Calculated properties

1. AlSiTe3 (P-31m): r2SCAN+D4 shear modulus of elasticity 17 GPa, E-modulus 43 GPa